When F6 Nb1 Sn1 (No. 12) is calculated with r2SCAN shifted to the HSE06 gap, the calculated absorption onset relative to the band gap is 0.21 eV, the lowest photon energy with direct absorption coefficient α$_{dir}$ ≥ 10 μm⁻¹ is 6.60 eV, the 589 nm absorption coefficient due to k-conserving transitions is 0.00 per μm and the limiting efficiency of a 0.5-micrometre-thick solar cell based on the direct absorption spectrum is 5.2 %.

We ran r2SCAN shifted to the HSE06 gap on KCu2(SeO4)2(OH)2 (C2/m) and found that its calculated absorption onset relative to the band gap is 0.00 eV, its lowest photon energy with direct absorption coefficient α$_{dir}$ ≥ 10 μm⁻¹ is 1.53 eV, its 589 nm absorption coefficient due to k-conserving transitions is 2.0 per μm and its limiting efficiency of a 0.5-micrometre-thick solar cell based on the direct absorption spectrum is 27.0 %.

When LiAgTcCl6 (P-31c) is calculated with r2SCAN shifted to the HSE06 gap, the calculated absorption onset relative to the band gap is 0.16 eV, the lowest photon energy with direct absorption coefficient α$_{dir}$ ≥ 10 μm⁻¹ is 2.92 eV, the 589 nm absorption coefficient due to k-conserving transitions is 0.00 per μm and the limiting efficiency of a 0.5-micrometre-thick solar cell based on the direct absorption spectrum is 7.7 %.

We ran r2SCAN shifted to the HSE06 gap on Mn1 Na2 Se6 Ti2 (No. 12) and found that its calculated absorption onset relative to the band gap is 0.08 eV, its lowest photon energy with direct absorption coefficient α$_{dir}$ ≥ 10 μm⁻¹ is 1.05 eV, its 589 nm absorption coefficient due to k-conserving transitions is 21 per μm and its limiting efficiency of a 0.5-micrometre-thick solar cell based on the direct absorption spectrum is 28.3 %.

When Sr2AgNpS5 (Cmc21) is calculated with r2SCAN shifted to the HSE06 gap, the calculated absorption onset relative to the band gap is 0.16 eV, the lowest photon energy with direct absorption coefficient α$_{dir}$ ≥ 10 μm⁻¹ is 1.20 eV, the 589 nm absorption coefficient due to k-conserving transitions is 17 per μm and the limiting efficiency of a 0.5-micrometre-thick solar cell based on the direct absorption spectrum is 24.4 %.

We ran r2SCAN shifted to the HSE06 gap on Ni3 Pd1 Se6 Tl2 (No. 164) and found that its calculated absorption onset relative to the band gap is 0.09 eV, its lowest photon energy with direct absorption coefficient α$_{dir}$ ≥ 10 μm⁻¹ is 1.04 eV, its 589 nm absorption coefficient due to k-conserving transitions is 69 per μm and its limiting efficiency of a 0.5-micrometre-thick solar cell based on the direct absorption spectrum is 20.1 %.

We ran r2SCAN+rVV10 shifted to the HSE06 gap on In2 Na2 S1 Te3 (No. 5) and found that its calculated absorption onset relative to the band gap is 0.12 eV, its lowest photon energy with direct absorption coefficient α$_{dir}$ ≥ 10 μm⁻¹ is 2.98 eV, its 589 nm absorption coefficient due to k-conserving transitions is 0.00 per μm and its limiting efficiency of a 0.5-micrometre-thick solar cell based on the direct absorption spectrum is 14.4 %.

We ran r2SCAN shifted to the HSE06 gap on Cu1 Li2 O4 Pd1 (No. 10) and found that its calculated absorption onset relative to the band gap is 0.40 eV, its lowest photon energy with direct absorption coefficient α$_{dir}$ ≥ 10 μm⁻¹ is 3.09 eV, its 589 nm absorption coefficient due to k-conserving transitions is 0.00 per μm and its limiting efficiency of a 0.5-micrometre-thick solar cell based on the direct absorption spectrum is 9.6 %.